Calculated properties

formula  space group  method  lattice constant a [Å]  lattice constant b [Å]  lattice constant c [Å]  density [g/cm³]  mean distance to the nearest neighbour [Å]  shortest distance between two atoms [Å]
YScInN3  Imm2  GGA-PBE  3.337  4.734  9.914  6.163  2.304  2.262